{"compound": "C20H13Br2P", "space_group": "P-1", "method": "r2SCAN+rVV10 shifted to the HSE06 gap", "refractive index at long wavelengths": 1.90, "electronic permittivity": 3.60, "refractive index at 589 nm": 1.97, "birefringence at long wavelengths": 0.229, "birefringence at 589 nm": 0.280, "Abbe number": 16}
{"compound": "Cs2Ho2HfS6", "space_group": "C2/m", "method": "r2SCAN+rVV10 shifted to the HSE06 gap", "refractive index at long wavelengths": 2.21, "electronic permittivity": 4.87, "refractive index at 589 nm": 2.33, "birefringence at long wavelengths": 0.119, "birefringence at 589 nm": 0.159, "Abbe number": 13}
{"compound": "beryllium sulfide", "space_group": "P6_3mc, #186", "method": "r2SCAN shifted to the HSE06 gap", "refractive index at long wavelengths": 2.22, "electronic permittivity": 4.93, "refractive index at 589 nm": 2.28, "birefringence at long wavelengths": 0.003, "birefringence at 589 nm": 0.003, "Abbe number": 33}
{"compound": "Zn4OS3", "space_group": "P-43m, #215", "method": "r2SCAN shifted to the HSE06 gap", "refractive index at long wavelengths": 2.26, "electronic permittivity": 5.10, "refractive index at 589 nm": 2.40, "onset of direct absorption at 1 per μm [eV]": 2.31, "theoretical onset above band gap [eV]": 0.02, "onset of direct absorption at 10 per μm [eV]": 4.38}
{"compound": "La4Co3FeO12", "space_group": "P-1, #2", "method": "r2SCAN+U shifted to the HSE06 gap", "refractive index at long wavelengths": 2.39, "electronic permittivity": 5.73, "refractive index at 589 nm": 2.54, "birefringence at long wavelengths": 0.102, "birefringence at 589 nm": 0.138, "onset of direct absorption at 1 per μm [eV]": 2.80}
{"compound": "RbAgCu2I4", "space_group": "I222, #23", "method": "r2SCAN+rVV10 shifted to the HSE06 gap", "refractive index at long wavelengths": 2.05, "electronic permittivity": 4.19, "refractive index at 589 nm": 2.13, "birefringence at long wavelengths": 0.120, "birefringence at 589 nm": 0.124, "Abbe number": 17}
{"compound": "CaGd2S2F4", "space_group": "I4/mmm", "method": "r2SCAN shifted to the HSE06 gap", "refractive index at long wavelengths": 2.13, "electronic permittivity": 4.52, "refractive index at 589 nm": 2.21, "birefringence at long wavelengths": 0.144, "birefringence at 589 nm": 0.184, "onset of direct absorption at 1 per μm [eV]": 3.19}
{"compound": "SrSiH6", "space_group": "R-3m, #166", "method": "r2SCAN shifted to the HSE06 gap", "refractive index at long wavelengths": 1.98, "electronic permittivity": 3.94, "refractive index at 589 nm": 2.05, "birefringence at long wavelengths": 0.068, "birefringence at 589 nm": 0.075, "Abbe number": 22}
{"compound": "C13H17BrN2O", "space_group": "P21", "method": "r2SCAN+rVV10 shifted to the HSE06 gap", "refractive index at long wavelengths": 1.70, "electronic permittivity": 2.91, "refractive index at 589 nm": 1.74, "birefringence at long wavelengths": 0.166, "birefringence at 589 nm": 0.187, "Abbe number": 30}
{"compound": "Rb3Pm2DyTe6", "space_group": "C2/m, #12", "method": "r2SCAN+rVV10 shifted to the HSE06 gap", "refractive index at long wavelengths": 2.48, "electronic permittivity": 6.15, "refractive index at 589 nm": 2.79, "birefringence at long wavelengths": 0.165, "birefringence at 589 nm": 0.306, "onset of direct absorption at 1 per μm [eV]": 2.74}
{"compound": "Sr6CaHf(BO3)6", "space_group": "R-3", "method": "r2SCAN shifted to the HSE06 gap", "refractive index at long wavelengths": 1.72, "electronic permittivity": 2.95, "refractive index at 589 nm": 1.73, "birefringence at long wavelengths": 0.008, "birefringence at 589 nm": 0.008, "Abbe number": 61}
{"compound": "Sr3CoNbO7", "space_group": "Aea2", "method": "r2SCAN+U shifted to the HSE06 gap", "refractive index at long wavelengths": 2.13, "electronic permittivity": 4.55, "refractive index at 589 nm": 2.24, "birefringence at long wavelengths": 0.049, "birefringence at 589 nm": 0.098, "onset of direct absorption at 1 per μm [eV]": 2.67}
{"compound": "Rb2UAs2S6", "space_group": "C2/m", "method": "r2SCAN+rVV10 shifted to the HSE06 gap", "refractive index at long wavelengths": 2.39, "electronic permittivity": 5.71, "refractive index at 589 nm": 3.07, "birefringence at long wavelengths": 0.264, "birefringence at 589 nm": 0.880, "onset of direct absorption at 1 per μm [eV]": 2.06}
{"compound": "Ca5As3H", "space_group": "P6_3/mcm, #193", "method": "r2SCAN shifted to the HSE06 gap", "refractive index at long wavelengths": 2.89, "electronic permittivity": 8.37, "refractive index at 589 nm": 3.41, "birefringence at long wavelengths": 0.076, "birefringence at 589 nm": 0.177, "onset of direct absorption at 1 per μm [eV]": 1.64}
{"compound": "PmPuBr5", "space_group": "P2_1/m, #11", "method": "r2SCAN+rVV10 shifted to the HSE06 gap", "refractive index at long wavelengths": 2.80, "electronic permittivity": 7.83, "refractive index at 589 nm": 2.12, "birefringence at long wavelengths": 0.983, "birefringence at 589 nm": 0.399, "onset of direct absorption at 1 per μm [eV]": 0.61}
{"compound": "Pb3Ga10GeO20", "space_group": "C2/m, #12", "method": "r2SCAN shifted to the HSE06 gap", "refractive index at long wavelengths": 1.93, "electronic permittivity": 3.73, "refractive index at 589 nm": 1.98, "birefringence at long wavelengths": 0.018, "birefringence at 589 nm": 0.018, "Abbe number": 30}
{"compound": "BSeF", "space_group": "Pm, #6", "method": "r2SCAN+rVV10 shifted to the HSE06 gap", "refractive index at long wavelengths": 2.11, "electronic permittivity": 4.44, "refractive index at 589 nm": 2.17, "birefringence at long wavelengths": 0.368, "birefringence at 589 nm": 0.421, "Abbe number": 26}
{"compound": "Dy3WO6(BO3)", "space_group": "P6_3, #173", "method": "r2SCAN shifted to the HSE06 gap", "refractive index at long wavelengths": 2.01, "electronic permittivity": 4.05, "refractive index at 589 nm": 2.05, "birefringence at long wavelengths": 0.039, "birefringence at 589 nm": 0.045, "Abbe number": 37}
{"compound": "AcMnO2S", "space_group": "Cmcm", "method": "r2SCAN shifted to the HSE06 gap", "refractive index at long wavelengths": 2.18, "electronic permittivity": 4.76, "refractive index at 589 nm": 2.26, "birefringence at long wavelengths": 0.128, "birefringence at 589 nm": 0.132, "Abbe number": 21}
{"compound": "C11H9ClN4OS2", "space_group": "P-1, #2", "method": "r2SCAN+rVV10 shifted to the HSE06 gap", "refractive index at long wavelengths": 1.87, "electronic permittivity": 3.50, "refractive index at 589 nm": 1.95, "birefringence at long wavelengths": 0.513, "birefringence at 589 nm": 0.618, "Abbe number": 14}
{"compound": "MnB2I8", "space_group": "C2/m, #12", "method": "r2SCAN+U+rVV10 shifted to the HSE06 gap", "refractive index at long wavelengths": 2.09, "electronic permittivity": 4.38, "refractive index at 589 nm": 2.18, "birefringence at long wavelengths": 0.094, "birefringence at 589 nm": 0.119, "Abbe number": 18}
{"compound": "Na2WF7", "space_group": "C2/c, #15", "method": "r2SCAN+U shifted to the HSE06 gap", "refractive index at long wavelengths": 1.53, "electronic permittivity": 2.35, "refractive index at 589 nm": 1.53, "birefringence at long wavelengths": 0.022, "birefringence at 589 nm": 0.080, "onset of direct absorption at 1 per μm [eV]": 2.71}
{"compound": "LiSbTe3O12", "space_group": "P2, #3", "method": "r2SCAN shifted to the HSE06 gap", "refractive index at long wavelengths": 1.90, "electronic permittivity": 3.60, "refractive index at 589 nm": 1.94, "birefringence at long wavelengths": 0.082, "birefringence at 589 nm": 0.083, "Abbe number": 33}
{"compound": "C5H5CuN4", "space_group": "Pca2_1, #29", "method": "r2SCAN+rVV10 shifted to the HSE06 gap", "refractive index at long wavelengths": 1.91, "electronic permittivity": 3.65, "refractive index at 589 nm": 2.02, "birefringence at long wavelengths": 0.262, "birefringence at 589 nm": 0.323, "Abbe number": 9.2}
{"compound": "BaAcPSe", "space_group": "R3m, #160", "method": "r2SCAN+rVV10 shifted to the HSE06 gap", "refractive index at long wavelengths": 2.64, "electronic permittivity": 6.97, "refractive index at 589 nm": 3.01, "birefringence at long wavelengths": 0.061, "birefringence at 589 nm": 0.013, "onset of direct absorption at 1 per μm [eV]": 1.66}
{"compound": "Ba2Sr2Sb2S", "space_group": "I4/mmm, #139", "method": "r2SCAN+rVV10 shifted to the HSE06 gap", "refractive index at long wavelengths": 2.80, "electronic permittivity": 7.86, "refractive index at 589 nm": 3.55, "birefringence at long wavelengths": 0.143, "birefringence at 589 nm": 0.228, "onset of direct absorption at 1 per μm [eV]": 1.29}
{"compound": "PbS2O3", "space_group": "Pbca, #61", "method": "r2SCAN shifted to the HSE06 gap with spin–orbit coupling", "refractive index at long wavelengths": 2.14, "electronic permittivity": 4.60, "refractive index at 589 nm": 2.22, "birefringence at long wavelengths": 0.099, "birefringence at 589 nm": 0.115, "Abbe number": 20}
{"compound": "Co3Mn3Sn2O16", "space_group": "Cm, #8", "method": "r2SCAN+U shifted to the HSE06 gap", "refractive index at long wavelengths": 2.50, "electronic permittivity": 6.23, "refractive index at 589 nm": 2.71, "birefringence at long wavelengths": 0.236, "birefringence at 589 nm": 0.312, "onset of direct absorption at 1 per μm [eV]": 2.74}
{"compound": "NaZnHP2O7", "space_group": "P-1", "method": "r2SCAN shifted to the HSE06 gap", "refractive index at long wavelengths": 1.61, "electronic permittivity": 2.60, "refractive index at 589 nm": 1.62, "birefringence at long wavelengths": 0.043, "birefringence at 589 nm": 0.044, "Abbe number": 81}
{"compound": "hafnium silicate", "space_group": "I4_1/amd, #141", "method": "r2SCAN shifted to the HSE06 gap", "refractive index at long wavelengths": 1.86, "electronic permittivity": 3.46, "refractive index at 589 nm": 1.88, "birefringence at long wavelengths": 0.052, "birefringence at 589 nm": 0.054, "Abbe number": 62, "observed": "HfSiO4 (phase not stated): electronic permittivity = 3.8"}
{"compound": "Tutton salt Rb2Mg(SeO4)2·6H2O", "method": "r2SCAN shifted to the HSE06 gap", "refractive index at long wavelengths": 1.53, "electronic permittivity": 2.35, "refractive index at 589 nm": 1.54, "birefringence at long wavelengths": 0.010, "birefringence at 589 nm": 0.010, "Abbe number": 64, "observed": "size of the birefringence = 0.0124 (monoclinic Tutton's salt, single crystal, at 589 nm)"}
{"compound": "RbAcCoO4", "space_group": "P2_1/m, #11", "method": "r2SCAN+U shifted to the HSE06 gap", "refractive index at long wavelengths": 1.89, "electronic permittivity": 3.57, "refractive index at 589 nm": 1.97, "birefringence at long wavelengths": 0.122, "birefringence at 589 nm": 0.151, "Abbe number": 14}